Calculated properties

formula & symmetry & system & method & remark & result \\
\hline
a-In-Zn-O (cation ratio In:Zn = 1:2) & - & Zn atom (bonded to 4 O; 3.69 Å from the defect) at an O vacancy with one H 2.9 Å away (charge -1; as H on metal; the missing O was bonded to 4 Zn; the metals nearest to the vacant site are Zn at 1.5 Å, Zn at 1.6 Å, Zn at 1.8 Å, Zn at 2.3 Å and Zn at 3.2 Å) & HSE06 on r2SCAN geometries & such values missed their lab check; a learned potential made the glass; it may ionize in a larger cell; metals trap two of the electrons, and in HSE06 such forms are almost never as stable as charge +1 & C_Q(⁶⁷Zn) -21.7 MHz \\
a-Ga-Zn-O (cation ratio Ga:Zn = 1:1) & - & O atom (bonded to 2 Ga and 1 Zn; 3.29 Å from the defect) at an O vacancy holding one H (charge +1; as H on metal; the missing O was bonded to 2 Ga and 1 Zn; nearest metals Ga at 1.8 Å, Zn at 2.1 Å, Ga at 2.8 Å, Zn at 2.9 Å and Ga at 3.2 Å) & HSE06 on r2SCAN geometries & such values missed their lab check; a learned potential made the glass & nuclear quadrupole coupling constant C_Q of ¹⁷O 4.79 MHz \\
H at the coincidence interface of Mo(110) with two sheets of graphene & - & one solute atom per 1.12 nm², matched at 16:22 surface cells, rotated by 6.2°, graphene strained by -0.1% and -2.6% & RPBE+D4 & not checked against measurements; an idealized interface, with no sites tried inside the graphene; its dispersion energy is unsure; its electronic state is unsure & E$_{seg}$ at the most stable segregation site, relative to an interstitial site in bulk Mo (negative if bound) -0.81 eV \\
*CH$_3$CH$_2$OH → *CH$_3$CHOH + *H over Pt(111) & - & - & RPBE//rev-vdW-DF2 & - & E$_{TS}$ − E(gas-phase reactant) 0.75 eV \\
V_O with 2 H added near the interface of Al$_2$O$_3$ on As-terminated In$_{0.5}$Ga$_{0.5}$As(001) & - & 1.0 Å inside the amorphous Al$_2$O$_3$ layer from interface 1, the top As-terminated (001) In$_{0.5}$Ga$_{0.5}$As face & TASK & one site in one model; one charge is only metastable; the passivant doesn't stay bonded at the defect; includes a wider rearrangement of the stack; the same calculation in HSE06 missed its lab check & thermodynamic charge transition level ε(+2/0) referenced to the In$_{0.5}$Ga$_{0.5}$As valence band maximum -1.21 eV \\
polar orthorhombic (Pca21) HfO$_2$ with Ce on 12.5% of the cation sites & - & (111) layer under equibiaxial strain of -2%, one Hf$_{28}$Ce$_4$O$_{64}$ special quasi-random cell, domain-wall-free switching with interchange of spacer and polar sublayers & HSE06 on r2SCAN+rVV10 geometries & - & calculated E$_g$ (at the transition state) 4.07 eV \\
ferroelectric LiNbO$_3$ & - & Ir on the Li site & HSE06 & spin-orbit coupling matters here, and is left out; less sure for a partly filled d or f shell; an unsure finite-size correction; the carriers may be the host's own; a charge may not be stable; the host's gap is unsure & transition level ε(+6/+5) measured from the VBM 0.37 eV; transition level ε(+6/+5) measured down from the CBM 4.76 eV \\
pristine copper (100) substrate & - & surface Cu atom (bonded to 8 Cu, and to Ge of the adsorbate; level with the adsorbate-free surface's top heavy atom) beside reacted GeH4 (split into GeH3 (on Cu) and H (on Cu)), adsorbed at a surface density of 0.99 × 10¹⁴ per cm² & RPBE ΔSCF on r2SCAN+rVV10 geometries & its lab check passed, but had no case like this; other products may be lower & BE(Cu 2p3/2) relative to the Fermi edge with single-line experimental calibration 932.73 eV; XPS chemical shift of Cu 2p3/2 from the substrate component -0.08 eV \\
bond-breaking step CH$_3$CH$_2$I* → CH$_3$CHI* + H* on fluorine-precovered molybdenum (110), 10.7 F nm⁻² & - & slab cell with a surface area of 1.12 nm² & optB88-vdW//rev-vdW-DF2 & not checked against measurements; the layer rearranges into a higher form than its reference, and a lower one may exist; an adsorbed state may be short-lived; the layer has a lower arrangement that the search missed & reaction energy with each species adsorbed separately 0.21 eV \\
periclase (MgO) & - & pair made of Na on the Mg site and a missing Mg atom, q = -1, S = 1, near-C2v point group & r2SCAN on HSE06 geometries & - & spin population summed over all Mg atoms -0.03 electrons; spin population summed over all Na atoms 0.00 electrons; spin population summed over all O atoms 2.03 electrons \\
Si dangling bond backed by Si_2O, with added OH, in the interface region of HfSiO$_4$ on a Si(001) substrate & - & distance from interface 1 0.7 Å, within Si, upper (001) face adjoining HfSiO$_4$ & r2SCAN & one site in one model; this method missed its lab check & O–H bond length in charge state 0 0.964 angstrom; ν̃_harm(O-H), charge state 0 3765 1/cm; O-H stretching-mode wavenumber including anharmonicity, charge state 0 3585 1/cm; harmonic O–D stretching frequency, charge state 0 2741 1/cm; anharmonic O-D LVM wavenumber, q = 0 2645 1/cm \\
a-Ga-Zn-O (cation ratio Ga:Zn = 1:2) & - & Zn atom (bonded to 4 O; 3.94 Å from the defect) at an O vacancy holding one H (charge -1; as H on metal; the missing O was bonded to 2 Ga and 1 Zn; nearest metals Zn at 1.8 Å, Ga at 1.9 Å, Ga at 2.1 Å, Zn at 2.7 Å and Ga at 3.4 Å) & r2SCAN & not checked against measurements; a learned potential made the glass; metals trap two of the electrons, and in HSE06 such forms are almost never as stable as charge +1; without the cell's charged background, about 0.2 eV higher per unit of positive charge; with the core hole its sign may differ & initial-state Zn 1s binding energy relative to the average for zinc in the defect-free film -0.28 eV; initial-state Zn 1s core-level binding energy shift relative to the same atom in the defect-free structure -0.25 eV \\
wurtzite AlN & P6$_3$mc & pair made of B on the Al site and Li on the Al site, charge -1, spin 1/2, about C1 symmetry, nucleus: Al with 4 N at 1.88 to 1.93 Å, 4.31 Å from the atom with the most spin & HSE06 & the isotropic part lacks core polarization & a$_{iso}$(²⁷Al) 8.93 MHz; ²⁷Al dipolar hyperfine coupling b (A$_∥$ = a$_{iso}$ + 2b) 2.71 MHz \\
amorphous mixed oxide of indium, gallium and zinc in the atomic proportions 10:1:1 & - & O atom (bonded to 3 In; 3.02 Å from the defect) at an O vacancy (charge +2; the missing O was bonded to 3 In; nearest metals In at 1.8 Å, In at 2.4 Å, In at 2.5 Å, In at 3.2 Å and In at 3.3 Å) & r2SCAN & such values missed their lab check; a learned potential made the glass & nuclear quadrupole coupling constant C_Q of ¹⁷O 4.62 MHz; asymmetry parameter of the nuclear quadrupole interaction 0.44 \\
gaseous CoH(cod)⁻ & - & anion of: (1,5-cyclooctadiene)hydridocobalt & ωB97M-V//ωB97X-D3(BJ) & spin-contaminated & ground state multiplicity M 2 \\
CuCl2(001) & - & reaction Cu* + Cl* + NH3(g) → Cu(NH2)* + HCl(g) at a top Cu atom (originally bonded to 4 Cl), 1.67 nm² cell & r2SCAN+rVV10 & not checked against measurements; a lower magnetic state may exist & reaction energy ΔE for taking up the ligand 0.53 eV \\
Cl-passivated Ge(111) & - & reaction P(SiH3)3(g) + Cl* → P(SiH3)2* + SiH3Cl(g) (exchange with a surface group; the two bonds swap partners) at a surface Ge atom, in-plane supercell area 1.25 nm² & HSE06-D3(BJ)//r2SCAN+rVV10 with a CCSD(T) cluster correction & not checked against measurements; a higher saddle may lie on the way; the saddle covers only part of the step & activation energy from the adsorbed state 1.97 eV; energy of the transition state above the separated reactants 1.55 eV; backward barrier from the adsorbed products 1.97 eV; overall reaction barrier, maximum energy rise from any state to a subsequent state, including product desorption 1.97 eV \\
substitutional H on an O site in amorphous indium tungsten oxide (In/W = 14/1) & - & mean value over the sites & r2SCAN + transition-state theory & a learned potential made the glass; not checked against measurements; only 4 of 12 sites gave a value; in r2SCAN it would probably ionise first at some sites & log10 of the lowest-barrier hop's rate per second (charge +1, the O about the H rearrange, at 100 °C) 7.7; log10 of the lowest-barrier hop's rate per second (charge +1, the O about the H rearrange, at 250 °C) 9.3; log10 of the lowest-barrier hop's rate per second (charge +1, the O about the H rearrange, at 400 °C) 10.1 \\
amorphous mixed oxide of indium, gallium and zinc in the atomic proportions 3:2:1 & - & O atom (neighbours Zn at 1.89 Å (which has 4 O), In at 2.02 Å (4 O), In at 2.11 Å (5 O); 3.56 Å from the defect) at an O vacancy holding one H (charge +1; as H on metal; the missing O was bonded to 1 In, 2 Ga and 1 Zn; nearest metals Ga at 1.8 Å, In at 2.0 Å, Ga at 2.6 Å, Zn at 3.1 Å and Ga at 3.2 Å) & r2SCAN & not checked against measurements; a learned potential made the glass; without the cell's charged background, about 0.2 eV higher per unit of positive charge; with the core hole its sign may differ & initial-state O 1s binding energy relative to the average for oxygen in the defect-free film 0.13 eV; initial-state O 1s core-level binding energy shift relative to the same atom in the defect-free structure 0.34 eV \\
amorphous In-Ga oxide (In:Ga = 2:1) & - & Ga atom (bonded to 5 O; 3.87 Å from the defect) at an O vacancy (charge 0; the missing O was bonded to 4 In; nearest metals In at 1.6 Å, In at 2.2 Å, In at 2.2 Å, In at 2.6 Å and In at 3.6 Å) & r2SCAN & such values missed their lab check; a learned potential made the glass & ⁷¹Ga quadrupolar coupling constant C_Q 14.9 MHz; asymmetry parameter of the nuclear quadrupole interaction 0.50 \\
clean, 2×1-reconstructed (001) face of silicon & - & band of the symmetric Si-Cl stretch of Cl bonded to Si (mixed with the Si-Si stretch of Si bonded to three Cl and Si; the higher in wavenumber of 2 such; one mode per cell) at the reacting site after the step SiHCl3(g) → SiCl3* + H* (at the two atoms of one dimer (bare Si and bare Si)), 2.4 nm² per periodic cell & PBEsol & the product may have lower forms & wave number (harmonic) 530 1/cm \\
ordered Hf$_{0.5}$Zr$_{0.5}$O$_2$ & Pc & pair made of F on the O site and Ti on the Hf site, ordered alloy, lowest-energy configuration for each charge state & DD-r2SCAN & the supercell may bias an open shell's anisotropy; not checked against measurements & minimum eigenvalue of the elastic dipole tensor P(q = -1), electron chemical potential at the VBM (positive for a defect that expands the host) 0.4 eV; intermediate principal value of the elastic dipole tensor (positive = expansive) for charge state -1, Fermi level at the VBM 3.8 eV; P$_1$ in the -1 charge state for E$_F$ = E$_v$ (elastic dipole principal values ordered P$_1$ ≥ P$_2$ ≥ P$_3$, positive for dilatation of the crystal) 7.8 eV \\
reaction in water of the HF$_2$⁻ anion with the silicon nitride model compound Si(NH$_2$)$_2$(OH)-NHSiH$_3$ to break the Si–N bond & - & associative pathway, 6 additional explicit waters, etchant concentration 1 mol/L & ωB97M-V/C-PCM//B3LYP-D4 & this method missed its lab check & free energy of the pre-reaction complex with respect to the isolated reactants at 25 °C 20.4 kJ/mol; Gibbs free energy of the first transition state (Si-F bond formation) relative to the separated reactants at 25 °C 37.8 kJ/mol; free-energy difference at 25 °C (first intermediate, an adduct, minus separated reactants) -26.4 kJ/mol; Gibbs free energy of TS2 (3 H transfers) relative to the separated reactants at 25 °C 50.2 kJ/mol; Gibbs energy ΔG of the 2nd intermediate (addition complex) relative to the infinitely separated reactants at 25 °C 31.1 kJ/mol; Gibbs free energy of TS3 (Si-N bond cleavage) relative to the separated reactants at 25 °C 31.3 kJ/mol \\
[Zr(C$_2$H$_3$O$_2$)(OH)(H$_2$O)$_5$]²⁺(aq) + H$_2$O(aq) ⇌ [Zr(C$_2$H$_3$O$_2$)(OH)$_2$(H$_2$O)$_5$]⁺(aq) + H⁺(aq) & - & ligand, in any protonation state: acetate & r2SCAN-D4/SMD//B3LYP-D4 with no outer waters and a literature proton hydration energy & the same calculation in ωB97M-V/SMD missed its lab check; the method's mean absolute error on like measurements is 4.0 log units & pK_a at 25 °C 2.6 \\
MoS$_2$ & - & lattice S atom given an initial recoil energy, 2H phase, CN = 3 (Mo), 150-atom supercell, T = 0 K, r2SCAN+rVV10 lattice parameters, v₀ ∥ [0.8 -1 0.2 -0.14], 60° from a bond axis, miss distance 1.4 Å to the S atom 2.8 Å ahead, single MD trajectory, 13.1 eV PKA & RPBE on r2SCAN geometries & not checked against measurements & excess potential energy ΔE$_{pot}$ over the pristine lattice at the trajectory's highest-energy snapshot 9.99 eV \\
reaction CH4* → CH3* + H* on Ru/Si-terminated CsCl-type RuSi(110) precovered with 8.2 CH3 per nm² & - & slab cell with a surface area of 0.97 nm² & r2SCAN+rVV10//rev-vdW-DF2 & the same calculation in rev-vdW-DF2 missed its lab check on clean surfaces' barriers; the barrier may be too high, as the path starts above the reactants' lowest state; the surface itself rearranges; the layer rearranges into a higher form than its reference, and a lower one may exist & E$_{TS}$ − E(gas-phase reactant) 1.76 eV; TS energy shift, covered minus clean surface, gas-referenced 0.89 eV \\
a free-standing (100) film of 8 cation layers cut from polar orthorhombic (Pmn21) HfO2 & - & indexed on a 3.4 × 5.1 × 3.8 Å cell, with 2 H2O taken up on each face per 39 Å² cell & LDA on r2SCAN+rVV10 geometries & not checked against measurements & total energy referenced to the bulk monoclinic (P21/c) crystal and isolated H$_2$O molecules at T = 0 K 173.4 meV per cation; ΔE$_{bulk}$ of the parent phase relative to the m-phase (P21/c) 101.0 meV per cation \\
α-quartz SiO$_2$(0001) with 9.7 geminal silanols per nm², Cl-substituted at 6.3 OH sites per nm² & - & one impact of a neutral 25 eV Ar atom, normally incident, aimed 1.52 Å from Cl at height 0.7 Å and 1.33 Å from O at depth 2.2 Å, substrate temperature 0 K, depths relative to the highest substrate atom, negative above it & r2SCAN molecular dynamics & one trajectory, not a mean & distance from the projectile to the nearest atom at 1.2 fs 3.68 angstrom; distance from the projectile to the nearest atom at 7.1 fs 3.10 angstrom; distance from the projectile to the nearest atom at 13 fs 2.56 angstrom; distance from the projectile to the nearest atom at 19 fs 2.13 angstrom; distance from the projectile to the nearest atom at 25.2 fs 1.94 angstrom; distance from the projectile to the nearest atom at 32.1 fs 2.19 angstrom \\
GaF3(01-12) at its fivefold site & - & reaction Ga(OiPr)* + 2 F* → Ga vacancy + GaF2(OiPr)(g) at a top Ga atom (originally bonded to 5 F), 2.01 nm² cell & RPBE//r2SCAN+rVV10 & not checked against measurements & desorption energy of the volatile etch product 2.05 eV \\
Ni2Si & Pnma & Bi on Si's site & PBEsol on r2SCAN geometries & not checked against measurements & solution energy of Bi relative to bulk Bi and bulk Si 3.82 eV \\
product-complex minimum on the gas-phase potential energy surface for the protolysis SiF$_3$OCH$_3$ + CH$_3$OH → SiF$_2$(OCH$_3$)$_2$ + HF & - & multiplicity: singlet & ωB97M-V//ωB97X-D3(BJ) & not checked against measurements & relative enthalpy ΔH at 298 K (isolated reactants taken as zero) 0.5 kJ/mol \\
C & Fd$\bar{3}$m & pair made of B on a lattice site and B on a lattice site, defect charge 0, local symmetry D3d & RPBE at r2SCAN's lattice & - & mean B–C bond length over 3 bonds for the other of the two B atoms in the defect 1.537 angstrom; mean separation of one of the defect's two boron atoms from 3 neighbouring carbon atoms 1.537 angstrom \\